MoCuO4 (Cmmm, No. 65) by DFT-LDA => density of states within about 0.2 eV of the Fermi level 0.392 states/eV per atom, largest spin moment on one atom 0.000 μB